We ran r²SCAN on a (110)-oriented NiBe3 surface (Pm-3m) (spin-paired calculation) and found that its work function is 4.85 eV.
We ran r²SCAN on a (110)-oriented NaB12 surface (Fm-3m) and found that its work function is 4.35 eV.
We ran r²SCAN+rVV10 on the (102) surface of CuPN2 (I-42d) and found that its work function is 5.54 eV.
We ran r²SCAN+rVV10 on a (10-17)-oriented Y2AsTe surface (R-3m) and found that its work function is 3.46 eV.